DFT results

Calculations on TaRu2In (space group No. 225) with HSE12s (remark: doubtful) yield a calculated band gap Eg of 0.45 eV.
Calculations on Sc2AlN3 (space group Pmmn) with B1WC yield a calculated band gap Eg of 1.42 eV.